Computed values

When Au on Re's site at the I2 stacking fault on (0001) in Re in P63/mmc is calculated with RPBE on r2SCAN geometries (remark: not checked against measurements), the E_seg at the site nearest the fault plane, negative for binding is 0.189 eV and the E_seg at the most stable site near the fault, negative for binding is 0.030 eV.
We ran r2SCAN (VASP) on manganese on a gallium site at an antiphase domain boundary lying on (110) in cubic gallium arsenide in F4̄3m, no. 216 (after a lateral shift from the ideal structure, charge state -1) (remark: not checked against measurements; the reference site may not be converged) and found that its E_seg at the site nearest the fault plane, negative for binding is 0.476 eV and its E_seg at the most stable site near the fault, negative for binding is -0.088 eV.
We ran r2SCAN (VASP) on Si_Sc at the (111) CTB in cubic scandium trialuminide in Pm3̄m, no. 221 (mirror twin) (remark: not checked against measurements; the reference site may not be converged) and found that its E_seg at the site nearest the fault plane, negative for binding is -0.173 eV and its change in the fault energy per 1% of sites (of the Sc sites, estimated for a dilute random solution) is -2.6 mJ/m².
We ran rev-vdW-DF2 on the Rh_Co defect 3.0 Å beneath the Co/Si-terminated (100) surface of CoSi (remark: this method missed its lab check on pure metals) and found that its segregation energy ΔE_seg referenced to a like site 4.3 Å beneath the surface (negative values favour this site) is -0.07 eV.
We ran PBEsol on r2SCAN geometries on Au on Ti's site at the I2 stacking fault on (0001) in Ti in P63/mmc (remark: not checked against measurements) and found that its E_seg at the site nearest the fault plane, negative for binding is -0.246 eV.
We ran PBEsol on rescaled r2SCAN geometries (VASP) on the N-on-Si substitutional defect at the (0001)-plane I3 (T2) SF in hexagonal silicon in P6₃/mmc, no. 194 (in the q = +1 charge state) (remark: not checked against measurements) and found that its E_seg at the site nearest the fault plane, negative for binding is -0.029 eV and its ΔE_seg at the r2SCAN-preferred site near the fault (not the lowest-energy site in the present method), negative if bound is -0.016 eV.
When substitutional Rh on the Si site 0.6 Å below the Ni-terminated δ-Ni₂Si(100) surface (axes chosen so that b < a < c) is calculated with rev-vdW-DF2 (remark: this method missed its lab check on pure metals), the segregation energy ΔE_seg referenced to a like site 3.5 Å beneath the surface (negative values favour this site) is -0.18 eV.
We ran HSE06 on r2SCAN geometries (VASP) on O_Si at the (0001) double Shockley stacking fault (2SSF) of type (6,2) in hexagonal silicon carbide in P6₃mc, no. 186 (polytype 4H, Zhdanov numbers along the outward normal of the Si face, net charge 0) (remark: not checked against measurements) and found that its ΔE_seg = E(site nearest fault plane) − E(bulk hexagonal site) is 0.003 eV and its E_seg (lowest-energy site near the SF vs. bulk h site, negative = bound) is 0.003 eV.
We ran rev-vdW-DF2 on one H atom replacing one Si atom 2.7 Å under the Si-terminated (011) face of IrSi (axes chosen so that b < a < c) (remark: this method missed its lab check on pure metals; reference state: a whole plane shifted sideways, so it may depend on the slab's size) and found that its segregation energy ΔE_seg referenced to a like site 4.5 Å beneath the surface (negative values favour this site) is 0.01 eV.
When In in place of one N atom 2.4 Å below the N-terminated ε-TaN(10-11) surface is calculated with RPBE on rescaled rev-vdW-DF2 geometries (remark: the same calculation in rev-vdW-DF2 missed its lab check on pure metals; metastable, as a structure with a displaced host atom lies over 1 eV lower; reference state: metastable, as a structure with a displaced host atom lies over 1 eV lower), the segregation energy ΔE_seg referenced to a like site 4.8 Å beneath the surface (negative values favour this site) is -0.90 eV.
We ran RPBE on rescaled rev-vdW-DF2 geometries on Br in place of one Ti atom 2.8 Å below the Si/Ti-terminated C54-TiSi2(131) surface (axes a < b < c, Br relaxes off the site) (remark: the same calculation in rev-vdW-DF2 missed its lab check on pure metals; a host atom moved far off its site; metastable, as a structure with a displaced host atom lies over 1 eV lower; reference state: a host atom moved far off its site; reference state: metastable, as a structure with a displaced host atom lies lower) and found that its segregation energy ΔE_seg referenced to a like site 4.6 Å beneath the surface (negative values favour this site) is -0.17 eV.
When Sc_B at the (111) CTB in cubic boron phosphide in F4̄3m, no. 216 (rotational twin, charge state 0) is calculated with r2SCAN (VASP) (remark: not checked against measurements; a lower structure may be missing), the E_seg at the site nearest the fault plane, negative for binding is 0.073 eV, the E_seg at the most stable site near the fault, negative for binding is -0.178 eV and the change in the fault energy per 1% of sites (of the B sites, estimated for a dilute random solution) is 5.1 mJ/m².
When Zn_Au at the (111) CTB in cubic gold in Fm3̄m, no. 225 is calculated with r2SCAN (VASP) (remark: not checked against measurements), the E_seg at the site nearest the fault plane, negative for binding is -0.010 eV.
When Cr_Ta at the (112) CTB in cubic tantalum in Im3̄m, no. 229 (after in-plane rigid-body translation from the ideal configuration) is calculated with DFT-r2SCAN (remark: not checked against measurements; the reference site may not be converged), the E_seg at the site nearest the fault plane, negative for binding is 0.010 eV.
When Mn_Zn at the (101̄0) IDB* inversion domain boundary in hexagonal zinc oxide in P6₃mc, no. 186 (in the q = 0 charge state) is calculated with PBEsol on r2SCAN geometries (remark: not checked against measurements), the E_seg at the site nearest the fault plane, negative for binding is -0.015 eV.
We ran PBEsol on r2SCAN geometries on Co_Os at the (0001) I2 stacking fault in hexagonal osmium in P6₃/mmc, no. 194 (remark: not checked against measurements; the reference site may not be converged; this method finds another magnetic state) and found that its E_seg at the site nearest the fault plane, negative for binding is -0.098 eV.